Calculations on the dissociation of adsorbed AlH2F into adsorbed AlHF and H on Mo(110) with optB88-vdW//rev-vdW-DF2 (remark: the same calculation in rev-vdW-DF2 missed its lab check) yield an activation barrier from the adsorbed reactant of 0.03 eV and an energy of the transition state relative to the gas-phase reactant of -2.88 eV.

With rev-vdW-DF2, we obtain for the reaction Rh(cyclo[CH2CHCHCHCHCH])(EtCp)* → Rh(EtCp)* + cyclo[CH2CHCHCHCHCH]* on Rh(211) (remark: this method missed its lab check; a bond is so stretched that an adsorbate may be little more than its pieces) an activation barrier from the adsorbed reactant of 0.29 eV.

With optB88-vdW//rev-vdW-DF2, we obtain for the reaction Ru(C2H5)* → Ru(C2H4)* + H* on Ru(10-11) (remark: the same calculation in rev-vdW-DF2 missed its lab check; the barrier may be too low, as DFT didn't follow the whole path) an activation barrier from the adsorbed reactant of 0.37 eV.

With optB88-vdW//rev-vdW-DF2, we obtain for the reaction Ir(acac)(CO)2* → Ir(CO)2* + acac* on Ir(111) precovered with 2.5 acac per nm² (1.61 nm² cell, acac: acetylacetonate) (remark: the same calculation in rev-vdW-DF2 missed its lab check on clean surfaces' barriers; DFT didn't follow the whole path) an activation barrier from the adsorbed reactant of 1.35 eV, an energy of the transition state relative to the gas-phase reactant of -0.34 eV and an energy of the transition state less that on the clean surface, both relative to the gas of 1.45 eV.

With optB88-vdW//rev-vdW-DF2, we obtain for SiH2F* → SiHF* + H* on C49 TiSi2(021) (Si-terminated, a < c < b setting) (remark: the same calculation in rev-vdW-DF2 missed its lab check; the surface itself rearranges) an activation barrier from the adsorbed reactant of 0.50 eV.